{"formula": "gaseous ZrMe(OMe)", "case": "name: methoxo(methyl)zirconium", "xc": "G0W0@ωB97X-D3(BJ)//ωB97X-D3(BJ)", "remark": "not checked against measurements; a ground state's spin is unsure", "ionisation energy of occupied level 13, counted from the highest, degenerate levels grouped [eV]": 36.6}
{"formula": "amorphous In-Zn oxide (In:Zn = 1:5)", "case": "O atom (bonded to 4 Zn at 1.95 to 2.08 Å), defect-free, quenched sample 3", "xc": "HSE06 on r2SCAN geometries", "remark": "such values missed their lab check; a learned potential made the glass", "oxygen-17 quadrupolar coupling C_Q [MHz]": 2.65}
{"formula": "oxidation of the Si–Ge bond in the SiGe cluster model SiH2(GeH3)-GeH3 by H2O2 in aqueous solution", "case": "1 further explicit water, etchant at 1 mol/L, an alternative to the lowest path found, multistep oxidation", "xc": "r2SCAN-D4/SMD//B3LYP-D4", "remark": "this method missed its lab check; ωB97M-V's barriers for Ge and SiGe are far above those from measured etch rates", "activation free energy at 25 °C (largest rise from the reactants or any earlier minimum) [kJ/mol]": 137.7}
{"formula": "bare monoclinic HfO2(001)", "case": "surface Hf atom (bonded to 6 O, and to F of the adsorbate; 1.0 Å below the adsorbate-free surface's top heavy atom) beside reacted ClF3 (split into ClF (on O) and 2 × F (on Hf)), coverage 0.95 per nm²", "xc": "HSE06 ΔSCF on r2SCAN+rVV10 geometries", "remark": "its lab check passed, but had no case like this; the surface is metastable, as it has a lower form; other products may be lower; less sure for a transition metal in a compound", "Hf 4f7/2 core-level shift with respect to the substrate line [eV]": -0.02}
{"formula": "glassy ZnSnO3", "case": "one Ne atom, at one cell's bottleneck, in a ring of 4 Sn, 1 Zn and 5 O atoms, centred 1.63 Å from the nearest atom of the undisturbed glass, closest contact Ne to O 2.20 Å", "xc": "r2SCAN+rVV10", "remark": "not checked against measurements; a learned potential made the glass; the energy may include a settling of the glass", "energy barrier for permeation from the gas phase to the highest saddle point on the most favourable path through the glass [eV]": 2.10, "change in the permeation barrier due to zero-point motion [eV]": 0.04}
{"formula": "gaseous P(OH)(OiPr)2", "case": "name: hydroxydiisopropoxyphosphine", "xc": "G0W0@ωB97X-D3(BJ)//ωB97X-D3(BJ)", "ionisation energy of occupied level 19, counted from the highest, degenerate levels grouped [eV]": 19.6}
{"formula": "hydroxylated wurtzite ZnO(10-10) with 3.0 terminal OH, 3.0 bridging OH and 3.0 H2O per nm²", "case": "Cl atom (in Cl3Zr; bonded to Zr; accepting an H bond from O; one of 3 alike) of the adsorbed product of the step O-H* + ZrCl4 → O-ZrCl3* + HCl, adsorbate coverage of 0.75 per nm²", "xc": "HSE06 ΔSCF on r2SCAN+rVV10 geometries", "remark": "its lab check passed, but had no case like this; the product may have lower forms", "EB(Cl 2p3/2) (adsorbate-free surface E_vac = 0, calibrated to one experimental line) [eV]": 203.09}
{"formula": "RuSi", "sg": "Pm-3m", "case": "suspended (110)-oriented film, 2.27 nm in thickness,, at 300 K, for charge transport in the [001] direction in a slab of 11 atomic planes", "xc": "PBEsol on rescaled r2SCAN geometries", "remark": "not checked against measurements", "ballistic conductance per width G/W at -0.2 eV relative to the Fermi level [G₀/nm]": 18.6, "ballistic conductance per width G/W at -0.1 eV relative to the Fermi level [G₀/nm]": 18.6, "ballistic conductance per width G/W at +0.1 eV relative to the Fermi level [G₀/nm]": 17.9, "ballistic conductance per width G/W at +0.2 eV relative to the Fermi level [G₀/nm]": 17.1}
{"formula": "α-cristobalite SiO2(101) with 4.9 single silanols per nm²", "case": "band of the bend of OH bonded to Si (mixed with the Si-O stretch of OH bonded to Si; the lower in wavenumber of 2 such; 2 modes per cell) at the reacting site after the step Hf-O-H* + AlMe3 → Hf-O-AlMe2* + CH4 (earlier: HfCl4 binds at O-H and loses Cl as HCl, then H2O replaces the grafted group's Cl with OH, releasing HCl (three times)), 1.6 nm² cell", "xc": "r2SCAN+rVV10", "remark": "such values missed their lab check in r2SCAN+rVV10; the product may have lower forms", "intensity-weighted average harmonic wavenumber [cm-1]": 896}
{"formula": "corundum (Al2O3)", "case": "Y-Y pair (YAl–YAl), lowest-energy structure taken separately for each charge", "xc": "DD-r2SCAN", "remark": "not checked against measurements", "lowest eigenvalue of the elastic dipole tensor in charge state 0 (positive for lattice expansion) [eV]": 27.0, "intermediate eigenvalue of the elastic dipole tensor in charge state 0 (positive for lattice expansion) [eV]": 51.9, "maximum eigenvalue of the elastic dipole tensor Pij for q = 0 (positive = expansive) [eV]": 54.0}
{"formula": "Langmuir–Hinshelwood step acac(a) + HCOOH(a) → Hacac(a) + HCOO(a) over Rh(100)", "case": "Hacac: acetylacetone (enol), acac: acetylacetonate", "xc": "rev-vdW-DF2", "O–H distance in the transition state, breaking bond [Å]": 1.21, "O-H bond length in the transition state (forming bond) [Å]": 1.22, "TS imaginary mode frequency with a frozen slab (absolute value) [cm-1]": 522, "q_ads(TS), net Bader charge [e]": -0.84, "ZPVE correction to the forward barrier height [eV]": -0.07}
{"formula": "β-Si3N4(0001) surface with 6.0 NH2/nm² and 6.0 NH/nm²", "case": "reaction N-H* + Al(NMe2)3 → N-Al(NMe2)2* + HNMe2 (first ligand exchange), simulation box cross-sectional area: 1.50 nm2", "xc": "r2SCAN+rVV10", "equilibrium length of the product's newly created Al-N bond [Å]": 1.77}
{"formula": "amorphous In-Ga oxide (In:Ga = 1:5)", "case": "O atom (neighbours Ga at 1.84 Å (which has 4 O), Ga at 1.89 Å (4 O), Ga at 1.95 Å (5 O); 2.71 Å from the defect) at an O vacancy (charge 0; the missing O was bonded to 3 Ga; nearest metals Ga at 1.5 Å, Ga at 1.8 Å, Ga at 2.4 Å, Ga at 2.9 Å and In at 3.6 Å)", "xc": "LAK ΔSCF on r2SCAN geometries", "remark": "not checked against measurements; a learned potential made the glass", "core-electron binding energy shift ΔCEBE of O 1s from the O mean in the defect-free film [eV]": 1.03}
{"formula": "clean W(110)", "case": "ordered monolayer of the carboxylic acid C9H18O2 (R-COOH → RCOO* + ½ H2, R = octyl), surface density 4.72 molecules per nm², 1 in each cell", "xc": "BEEF-vdW on rev-vdW-DF2 geometries", "remark": "this kind of calculation missed its lab check; such changes were mostly too negative; a carboxylate has bent over, and binds through its carbon too", "work-function modification Δϕ due to the coating [eV]": -1.06}
{"formula": "breaking of the Ta-O bond in a cluster model of Ta2O5, TaO(OH)2-OTaO(OH)2, by HF with H3O⁺ participation in the aqueous phase", "case": "pathway with the new ligand coordinating to the metal first, 3 additional explicit waters, preformed etchant complex at 1 mol/L", "xc": "LC-ωPBE-D3(BJ)/SMD//B3LYP-D4", "remark": "this method missed its lab check; includes the metal's uptake of water; the metal may hold too few waters; forms with a further bridge, which can be much lower, were left out", "ΔGRC relative to isolated reactants (T = 25 °C) [kJ/mol]": -118.3}
{"formula": "amorphous oxide of In and Zn in the atomic ratio 1:1", "case": "Zn atom (bonded to 4 O; 2.33 Å from the defect) at interstitial H (charge -1; as a hydroxyl; nearest metals In at 2.2 Å, Zn at 2.3 Å, Zn at 2.3 Å, Zn at 2.5 Å and Zn at 2.8 Å)", "xc": "HSE06 on r2SCAN geometries", "remark": "such values missed their lab check; a learned potential made the glass; it may ionize in a larger cell; metals trap two of the electrons, and in HSE06 such forms are almost never as stable as charge +1", "electric quadrupole interaction constant C_Q(⁶⁷Zn) [MHz]": 27.7}